1. gaseous WF5(OEt), name: ethoxopentafluorotungsten: r2SCAN-D4//ωB97X-D3(BJ) (remark: not checked against measurements) vertical ionization potential 11.67 eV, vertical electron affinity 1.42 eV, EA (adiabatic) 2.00 eV, E(neutral) − E(anion) at the anion's equilibrium geometry 2.51 eV
2. Lu-doped polar orthorhombic Hf0.5Zr0.5O2 (Pca2₁) with Lu on 6.25% of cation sites and charge-compensating vacancies on 1.56% of O sites, (001) film, +2% epitaxial strain, one Hf15Zr15Lu2O63 SQS supercell: r2SCAN+rVV10 (remark: not checked against measurements) theoretical band gap (counting any defect levels) 3.78 eV
3. SiH2Cl* → SiH2* + Cl* on Ni(111): rev-vdW-DF2 (remark: this method missed its lab check) forward barrier Ea,fwd, referenced to the adsorbed reactant 0.26 eV
4. α-cristobalite SiO2(101) with 4.9 Q3 silanols per nm², etch step (*CH2)(*O)2SiF + HF(g) + H2O(g) → (*O)2SiF2 + *CH3 + H2O(g) (HF breaking the Si-C back bond, with H2O as the proton's relay; CH2 in place of one of the site's O neighbours), surface unit cell of 1.63 nm²: r2SCAN+rVV10 ZPVE correction to the activation barrier from the adsorbed state -0.08 eV, ZPE correction to ETS (referenced to separated reactants) 0.11 eV, ZPVE correction to the pre-reaction co-adsorption energy of both molecules 0.19 eV, ZPE correction to the reaction energy (separated reactants → separated products) 0.13 eV
5. one Ga atom on defect-free freestanding single-layer 1H-MoTe2: HSE06+rVV10 on r2SCAN+rVV10 geometries (remark: not checked against measurements) trans-sheet penetration energy barrier measured from the as-landed position 2.20 eV
6. gaseous SeF5⁺, singlet, cation of: selenium pentafluoride: ωB97X-D3(BJ) net Hirshfeld charge on the Se atom 0.99 e, least positive Hirshfeld partial charge among the fluorine atoms -0.03 e, most positive fluorine Hirshfeld atomic charge 0.02 e
7. ordered Hf0.5Zr0.5O2 (space group Pc), interstitial B (B_i) diffusion, an ordered alloy, path: the lowest for long-range travel along one line, charge -1: PBEsol (remark: a rival form or path lies close; not checked against measurements) ΔP_min, lowest principal value of the transition-state elastic dipole tensor less the orientational average of the ground-state one (P > 0 for expansion) -2.8 eV, second-largest eigenvalue of the migration dipole tensor P_sad − ⟨Pgs⟩, ground state averaged over its orientations, positive sign for dilation -0.8 eV, largest eigenvalue of ΔPij = Pij(saddle) − ⟨Pij(ground state)⟩ averaged over orientations (positive for lattice expansion) 13.3 eV
8. amorphous oxide of In and Ga in the atomic ratio 1:1, O atom (of a hydroxyl; neighbours Ga at 1.90 Å (which has 4 O), Ga at 1.90 Å (4 O); H at 1.002 Å; 1.0 Å from the defect) at an O vacancy holding two H (charge +2; as one H on metal and a hydroxyl; the missing O was bonded to 1 In and 2 Ga; nearest metals In at 2.0 Å, Ga at 2.2 Å, Ga at 2.2 Å, Ga at 3.2 Å and In at 3.3 Å): r2SCAN ΔSCF (remark: a learned potential made the glass; the structure isn't a minimum in HSE06; without the cell's charged background, about 0.2 eV higher per unit of positive charge) O 1s XPS binding energy shift vs. the mean over O atoms in the defect-free film 1.66 eV
9. (-111)-oriented monoclinic HfO2 after surface hydroxylation (2.3 × 10¹⁴ terminal and 2.3 × 10¹⁴ bridging OH groups/cm²), O atom (bonded to H and S; donating an H bond to O) of intact adsorbed MeSO3H, at a coverage of 0.76/nm²: r2SCAN ΔSCF on r2SCAN+rVV10 geometries (remark: not checked against measurements; at best metastable, as a reacted form is lower) core-level O 1s binding-energy shift (relative to O bonded to H and S in gaseous MeSO3H) -0.44 eV, initial-state part of the O 1s shift (relative to O bonded to H and S in gaseous MeSO3H) 1.03 eV, final-state (screening) part of the O 1s shift (relative to O bonded to H and S in gaseous MeSO3H) -1.47 eV
10. H2O + SiH(GeH3)2(SiH3) reaction yielding SiH(OH)(GeH3)(SiH3) + GeH4 in water, undissociated solutes at 1 mol L⁻¹ in pure water, no explicit solvent molecules: LC-ωPBE-D3(BJ)/SMD//B3LYP-D4 (remark: checked against only a few measurements) ΔG_rxn at 25 °C -37.7 kJ mol⁻¹
11. Mo (molybdenum) (space group Im-3m), (211) slab, no reconstruction: LDA on rescaled PBEsol geometries (remark: not checked against measurements) surface energy per unit area 3.38 J m⁻² [lab value: Mo (bcc, Im-3m): mean surface energy = 2.2 J/m²]
12. neutral hydrolysis of the Si–C bond of the SiC or SiCO model cluster Si(OH)3-CH2SiH3 in water, microsolvated by 4 additional waters, in pure water, associative channel: ωB97M-V/SMD//B3LYP-D4 (remark: this method missed its lab check) gas-phase electronic term ΔE‡_gas of the Gibbs energy of activation at 25 °C 105.5 kJ mol⁻¹, implicit-solvent correction to the activation free energy at 25 °C 12.7 kJ mol⁻¹, ΔZPE term of the free-energy barrier ΔG‡ at 25 °C 7.5 kJ mol⁻¹, thermal enthalpy contribution to ΔG‡ at 25 °C -6.1 kJ mol⁻¹, entropic contribution (−TΔS‡) to the Gibbs free energy of activation at 25 °C 62.2 kJ mol⁻¹
13. the gas-phase dissociation TiCp(OH)⁺ → Ti(OH)⁺ + Cp: ωB97M-V//ωB97X-D3(BJ) (remark: not checked against measurements; unsure, as CCSD(T) disagrees) 0 K dissociation energy 4.80 eV
14. Si2N2O in non-crystalline form, reaction Si-O + H2O → Si-OH + H-O of one molecule with one Si-O bond, attack on Si bonded to 1 O and 3 N, cleaving one typical 1.64 Å bond to O that bridges 2 Si at 114°: r2SCAN on r2SCAN+rVV10 geometries (remark: barely checked against measurements; a learned potential made the glass; probably about 0.2 eV too low, to judge by coupled cluster on molecules; the attacked bond doesn't fully break) energy of the transition state with respect to the separated reactants (free molecule and glass) 2.27 eV
15. amorphous InGaZnO4 of low density (5.24 g/cm³), Zn atom (bonded to 4 O at 1.93 to 1.98 Å), defect-free, quenched sample 8: r2SCAN with semicore states (remark: such values missed their lab check; a learned potential made the glass) zinc-67 quadrupolar coupling C_Q 22.9 MHz
16. SiOF⁺ + OH⁻ channel in the electron-impact ion-pair dissociation of gas-phase SiOF(OH): r2SCAN-D4//ωB97X-D3(BJ) (remark: not checked against measurements) 0 K thermochemical threshold energy 13.72 eV